Calculated properties

According to r2SCAN+rVV10, a surface O atom (bonded to 2 Hf, and to C of the adsorbate; 0.2 Å below the adsorbate-free surface's top heavy atom) beside intact adsorbed CO2 on clean m-HfO2(001) (coverage 0.95 × 10¹⁴ cm⁻²) (remark: the surface is metastable, as it has a lower form) has a length of the shortest oxygen–hafnium bond of 2.30 Å, a maximum bond distance r_max(O–Hf) of 2.41 Å and an interatomic distance of the O-C bond (substrate to adsorbate) of 1.30 Å.